Mn4GaAl, slab model of the (100) surface, ~8 Å thick ({110} of the parent tetragonal lattice), outermost Al replaced by Cd / PBEsol (remark: doubtful) / mean density of states in a window of roughly ±0.2 eV centred on EF: 0.756 states/eV per atom / largest atomic spin magnetic moment: 1.592 μB
Mg2SSe (Pmmn), (100) surface, 5.6 Å film / LDA (remark: doubtful: it includes the strain energy of another functional's geometry) / surface energy: 1.25 J/m²
La2SbSe (R-3m), (11-20) surface, 4.4 Å film / r2SCAN+SOC (remark: doubtful) / mean density of states in a window of roughly ±0.2 eV centred on EF: 0.709 states/eV per atom
Mg2STe (I-42d, no. 122), neutral Mg monovacancy (V_{Mg}), 32-atom supercell, elemental reference states / r2SCAN+SOC (remark: doubtful: it includes the strain energy of another functional's geometry) / energy of formation: 4.33 eV
TiP (I41md, no. 109) / HSE06 / total magnetic moment per atom: 0.44 μ_B/atom
YLuBi2O8 (C2, no. 5) / HSE06 / compression modulus: 143 GPa
BaCu3O4 (Cmmm, no. 65), substitutional Si on the Cu site (Si_{Cu}) (site 1 of 2), substitution level 1/12 / r2SCAN (remark: doubtful: the moment doesn't fit the electron count, so bands are partly filled on this k-mesh) / total spin moment per cell: 3.496 μB / largest atomic spin magnetic moment: 0.525 μB
Cs2CuAuCl2Br4 (I4/mmm), (100) surface, 3.7 Å film / r2SCAN / valence band maximum below the vacuum level: 5.26 eV
ScTi2Fe3 (P4/mmm, no. 123), substitutional vanadium on the Ti site, substitution level 1/8 / r2SCAN+rVV10 / substitution energy E_sub: 0.14 eV
A15 V3Au, substitutional Al on the Au site (Al_{Au}), substitution level 1/8 / HSE06 / substitution energy E_sub: -1.52 eV
SrMgPt2Si2 (P-3m1), (10-10) surface, 11.0 Å film / HSE06 (remark: doubtful) / mean density of states in a window of roughly ±0.2 eV centred on EF: 0.377 states/eV per atom
2H-NbS2, substitutional La on the Nb site (La_{Nb}), substitution level 1/8 / optB88-vdW / substitution energy E_sub: 1.32 eV
Sc5As4Se(010) surface (Immm, no. 71), 10.8 Å thin film / r2SCAN / calculated electronic band gap: 0.00 eV
YVO4 (I41/amd), Zn substituting for V, 1 in 8 / TASK / total spin moment per cell: 2.984 μB / largest atomic spin magnetic moment: 0.563 μB
Ge3Si3N8 (Cc, no. 9) / revPBE0 / mean atomic volume: 11.5 Å^3/atom
InZr5N4 (C2/m, no. 12) / BEEF-vdW / formation enthalpy: -0.80 eV/atom
InCu3O2(110) surface (Cmce, no. 64), 9.2 Å thin film / HSEsol / calculated electronic band gap: 1.07 eV
Ag4Hg2Sn2Se7S (Pm) / LDA (remark: doubtful: it includes the strain energy of another functional's geometry) / formation enthalpy: -0.13 eV/atom
FeCoNi3(110) surface (I4mm, no. 107), 5.2 Å thin film / r2SCAN+rVV10 / surface energy: 2.83 J/m²
ScHf2Zr3N6(010) surface (C2/m, no. 12), 4.8 Å thin film / r2SCAN / mean density of states in a window of roughly ±0.2 eV centred on EF: 0.568 states/eV per atom
Hf4SbAsP2 (P-6m2, no. 187) / PBEsol / mean density of states in a window of roughly ±0.2 eV centred on EF: 0.206 states/eV per atom / G_Hill: 80.53 GPa / Young's modulus (Voigt–Reuss–Hill average): 202.5 GPa / C11: 206.3 GPa / C12: 92.27 GPa / C13: 106.4 GPa
SrAg2S2(0001) surface (P-3m1, no. 164), 13.8 Å thin film / r2SCAN / surface energy: 0.41 J/m²
Ga2SnBi2 (I4/mmm, no. 139) / HSE06 / calculated electronic band gap: 0.00 eV
VMo2 (P21/m), (001) surface, 14.9 Å film / HISS (remark: doubtful: it includes the strain energy of another functional's geometry) / surface energy: 3.29 J/m²
Ge2SbTe4 (C2/m) / LDA / mean density of states in a window of roughly ±0.2 eV centred on EF: 0.433 states/eV per atom
TiV3ZnAlC2 (Cm, no. 8) / r2SCAN / mean atomic volume: 12.2 Å^3/atom
Sc10Ag8TlCd (I4/mmm, no. 139) / PBEsol / mean atomic volume: 19.8 Å^3/atom
Bi2SeO6 (Ccce), (110) surface, 10.7 Å film / SevenNet-0 (machine-learned potential) / surface energy: 0.16 J/m²
RuTlTeO6 (P312) / PBEsol+DMFT / largest paramagnetic-state d-shell local moment at long times: 0.903 μB / largest instantaneous d-shell moment m_inst: 1.671 μB
Al5As3Sb2 (Cm, no. 8), substitutional Sn on the Sb site (Sn_{Sb}), substitution level 1/6 / LDA (remark: doubtful: the moment doesn't fit the electron count, so bands are partly filled on this k-mesh) / total spin moment per cell: 0.510 μB / largest atomic spin magnetic moment: 0.107 μB
NaLiMnI2Br2 (C2, no. 5) / r2SCAN / mean separation ⟨d⟩ between iodine and its 3 closest neighbors: 2.940 Å / mean separation ⟨d⟩ between bromine and its 3 closest neighbors: 2.645 Å
In2NSb (Pmc21, no. 26) / N12 / formation enthalpy: 0.29 eV/atom